formula & space group & case & theory & result \\
\hline
orthorhombic Si4 Ti1 Zr1 & F222 & arsenic dopant on a silicon site (next to 9 Si, 2 Ti and 3 Zr), with 4.17% arsenic & PBEsol & N(E) within ~0.4 eV of E_F 0.329 states/eV per atom \\
SrPbNb2O6 & Fm-3m & - & LDA & N(E) within ~0.4 eV of E_F 0.300 states/eV per atom; arithmetic mean of the Voigt and Reuss shear moduli 67.83 GPa; Hill-averaged Young's modulus 183.8 GPa; Poisson's ratio (Hill) 0.355; polycrystalline longitudinal sound velocity 6.355 km s⁻¹; polycrystalline transverse sound velocity 3.013 km s⁻¹ \\
HfZr3N4 & Pm-3m & - & r2SCAN & N(E) within ~0.4 eV of E_F 0.299 states/eV per atom \\
orthorhombic Ag1 Cu5 Sn2 & Amm2 & gold dopant on a copper site (site 1 of 3), with 10% gold & RPBE & N(E) within ~0.4 eV of E_F 0.267 states/eV per atom \\
rhombohedral C5 Hf2 W1 Zr2 & R-3m & - & PBEsol & N(E) within ~0.4 eV of E_F 0.233 states/eV per atom \\
ZrTa4C5 & C2/m & neutral O interstitial, 30-atom cell & PBEsol & N(E) within ~0.4 eV of E_F 0.274 states/eV per atom \\
hexagonal Mo1 S4 Ti1 & P-6m2 & - & r²SCAN+rVV10 & N(E) within ~0.4 eV of E_F 0.168 states/eV per atom \\
Ta4Ti2NbVB8 & C2/m & - & WC & N(E) within ~0.4 eV of E_F 0.253 states/eV per atom \\